First-principles data

## In₃Se₂S (C2/m), iodine incorporated on the sulfur sublattice (I_S), site fraction 1/6
r2SCAN+D3(BJ) results
computed width of the largest electronic gap close to EF: 0.814 eV
computed occupied-unoccupied gap: 0.000 eV